[DFT (PBEsol)] interstitial F at the coincidence interface of Al-terminated θ-CuAl2(001) with Ti(0001), one solute atom per 1.08 nm², matched at 3:15 surface cells, rotated by 15°, Ti strained by 0.1% and -3.6% (remark: the same calculation in r2SCAN missed its lab check; an idealized interface, with no sites tried inside the Ti; the partner has distorted; may depend strongly on the coverage; the interface was relaxed in a higher electronic state; the conductor would break within itself first; the fracture surfaces are metastable): change in Griffith work of interfacial separation per solute atom (Rice-Wang, negative if embrittling), solute on the CuAl₂ fracture surface = -0.87 eV
[HSE06 on r²SCAN geometries] amorphous In-Zn oxide (In:Zn = 1:5), O atom (bonded to 4 Zn at 1.89 to 2.18 Å), defect-free, quenched sample 4 (remark: such values missed their lab check; a learned potential made the glass): oxygen-17 quadrupolar coupling C_Q = -2.22 MHz